Computed values

r2SCAN+U predicts that SrMoO₃ (P4/mmm) has a differential Raman cross section per unit volume of the strongest line of 0 ×10⁻⁹ per cm per sr and a differential Raman cross section per unit volume summed over all lines of 0 ×10⁻⁹ per cm per sr.
DFT (r2SCAN) predicts that TiTaC2 (P4/mmm) has a differential Raman cross section per unit volume of the strongest line of 0 ×10⁻⁹ per cm per sr and a differential Raman cross section per unit volume summed over all lines of 0 ×10⁻⁹ per cm per sr.